Computed values

## PdPtTe2 (space group C2/m, No. 12)
PBE results
calculated band gap: 0.00 eV

## HfN2Zr (space group Pmma, No. 51), C_N (next to 4 Hf and 2 Zr), substitution level 1/16
PBEsol results
density of states within about 0.4 eV of the Fermi level: 0.248 states/eV per atom